First-principles data

Formula	Symmetry	Functional	Remark	Result
C15H10O2	P-1	r2SCAN+rVV10	-	electron DOS effective mass 8.4 m₀; effective density of states for electrons at room temperature 6.2e+20 cm^-3; ΔE to next CB 0.15 eV; mh* 2.0 m₀; density of states effective mass of holes 4.3 m₀; valence-band effective DOS at room temperature 2.2e+20 cm^-3
Al3O8Pb2Sm	Pn-3m	DFT (r2SCAN)	4f levels left out	hull distance 18 meV per atom; mass per unit volume 5.98 g/cm3; SOC-corrected formation energy -2.776 eV per atom
PdS3Y8	P63mc	r2SCAN+rVV10	-	electronic DOS at the Fermi energy 0.60 per eV per atom
NiPtSb	P21/m	DFT (r2SCAN)	-	450 nm reflectance 47 %; 550 nm reflectance 49 %; 633 nm reflectance 53 %; 650 nm reflectance 53 %
YMgNi10	Pmmm	DFT (r2SCAN)	-	Fermi-level DOS projected onto Y 4d orbitals (per eV per Y atom) 0.25; Fermi-level DOS projected onto Ni 3d orbitals (per eV per Ni atom) 0.79
CdPdTeO6	P-31c	hybrid DFT (HSE06)	-	calculated direct band gap 3.38 eV; calculated SOC-corrected band gap 3.33 eV; calculated direct gap Eg,dir with spin-orbit coupling included 3.38 eV
MnNdSi	P4/nmm	DFT (r2SCAN)	-	average partial charge on neodymium by Bader partitioning 1.23 e; average partial charge on manganese by Bader partitioning 0.35 e; average partial charge on silicon by Bader partitioning -1.58 e
Ba2La2MnO12W2	R-3m	r2SCAN+U	-	principal EFG component Vzz at the Ba site 1.37 ×10²¹ V/m²; asymmetry parameter of the electric field gradient at Ba 0.00; unsigned quadrupole coupling constant (QCC) of Ba 7.85 MHz; highest NQR transition frequency for Ba 3.92 MHz; principal EFG component Vzz at the La site -11.4 ×10²¹ V/m²; asymmetry parameter of the electric field gradient at La 0.00
CaO10P2Sn2	Fddd	DFT (r2SCAN)	-	bulk modulus B 125 GPa
CaSi4Sr	I-4m2	DFT (r2SCAN)	-	bare Drude plasma energy 3.91 eV; smallest principal value of unscreened ħω_p 3.00 eV; lowest plasmon energy ħω_pl 14.35 eV; −ε′/ε″ (633 nm) 0.33; solar absorptance αs (opaque) 42 %; luminous transmittance of a 10 nm thick film 42 %
C10H9BrO3	P21	r2SCAN+rVV10 shifted to the HSE06 gap	-	long-wavelength limit of the optical refractive index n∞ 1.72; high-frequency dielectric constant 2.97; index of refraction n for 589 nm light 1.76; long-wavelength Δn 0.066; birefringence at a wavelength of 589 nm 0.074; Abbe number 27
V4W3Mo4	C2/m	DFT (r2SCAN)	-	mean atomic volume 14.8 Å3/atom